Calculated properties

When 2H-WS2 in P6_3/mmc is calculated with r2SCAN+D4, the exfoliation energy is 20.7 meV/Å², the depth of a free layer's highest filled level below the vacuum's is 5.93 eV, the net moment of a free layer is 0 μB per nm², the theoretical excess of a free layer's least direct gap over its band gap is 0.00 eV and the theoretical excess of a free layer's band gap over the crystal's is 0.78 eV.

We ran r2SCAN+rVV10 on BiSbS3 in R3m and found that its exfoliation energy is 17.6 meV/Å², its depth of a free layer's highest filled level below the vacuum's is 6.29 eV, its net moment of a free layer is 0 μB per nm², its theoretical excess of a free layer's least direct gap over its band gap is 0.34 eV and its theoretical excess of a free layer's band gap over the crystal's is 0.34 eV.